| Formula | Space group | Case | Functional | Remark | Density of states within about 0.4 eV of the Fermi level [states/eV per atom] |
|---|---|---|---|---|---|
| Ti₂TaNbBi₂ | P4mm | SL with (m, n) = (1, 1) | r²SCAN | doubtful: the average over energy may be far from the value at the Fermi level itself, and can even change the other way | 0.629 |
| titanium monosulfide (TiS) | P6₃/mmc | - | N12 | - | 0.537 |